Within r2SCAN+D4, monoclinic LiLu2CuSe4 (space group P21/m, No. 11) is found to have an electron effective mass m* of 0.66 mₑ. cubic lead(II) titanate (space group Pm-3m, No. 221) was studied in r2SCAN+rVV10, where its electron effective mass m* equals 0.74 mₑ. Within r²SCAN, orthorhombic scandium oxide bromide (ScOBr) (space group Pmmn, No. 59) is found to have an electron effective mass m* of 1.77 mₑ. trigonal HgAs2O6 (space group P-31m, No. 162) was studied in r2SCAN+rVV10, where its electron effective mass m* equals 0.23 mₑ.